1. WPd₇ (I4/mmm, tetragonal): DFT-r2SCAN imaginary part of the interband dielectric function at 0.5 eV 102, imaginary part of the interband dielectric function at 0.75 eV 63, imaginary part of the interband dielectric function at 1 eV 68, imaginary part of the interband dielectric function at 1.25 eV 61, imaginary part of the interband dielectric function at 1.5 eV 49, imaginary part of the interband dielectric function at 2 eV 28
2. Ti₂Nb₃Sn₂ (C2/m, monoclinic): DFT-r2SCAN imaginary part of the interband dielectric function at 3 eV 17, imaginary part of the interband dielectric function at 5 eV 11